Q: What does r2SCAN+rVV10 give for TiCl$_{4}$(ads) on bare β-phase Mo$_{2}$N(001) (associative (non-dissociative) adsorption at 0.69 nm⁻²) (remark: the surface is metastable, as it has a lower form)?
A: The d$_{min}$(Ti_ads-Mo_surf) is 2.83 Å, the d$_{min}$(Cl_ads-Mo_surf) is 2.48 Å and the largest Ti-Cl bond length change, adsorbed minus free molecule is 0.237 Å.

Task: estimate the r2SCAN+rVV10 result for Mo(110) with adsorbed TiBr$_{4}$ and no other surface species or termination layer (associative (non-dissociative) adsorption at 0.89 nm⁻²) (remark: partly dissociated, with a bond stretched by over 18%; at best metastable, as a reacted form is lower in r2SCAN+rVV10).
Answer: d$_{min}$(Ti_ads-Mo_surf) 2.51 Å, d$_{min}$(Br_ads-Mo_surf) 2.69 Å and largest Br-Ti bond length change, adsorbed minus free molecule 0.579 Å